Tb₂MgNi₉Ga₃B₃ [R3̄m, No. 166], carbon at an interstitial site
functional: r2SCAN
remark: 4f moments left out
change of the cell's net moment with one C atom added: 0.00 μB